First-principles data

K₂B₂Se₇ (space group #2), neutral boron vacancy (V(B)), cell size N_atoms = 44 by DFT-r2SCAN → M_tot per cell 1 μB, maximum spin magnetic moment on a single atom 0.290 μB
In5GaTeSe5 (space group P3m1), Ge substituting for Ga, 1 in 4 by HISS (remark: doubtful) → M_tot per cell 0.500 μB, maximum spin magnetic moment on a single atom 0.092 μB
CsRbNa₂SeS (space group #44) by MACE-MPA-0 (machine-learned potential) → ΔHf -1.08 eV per atom
Hf2Pd3Ag (space group P4mm), (110) surface, 7.3 Å film by DFT-r2SCAN → D(E) averaged from about 0.2 eV below to about 0.2 eV above EF 0.513 states/eV per atom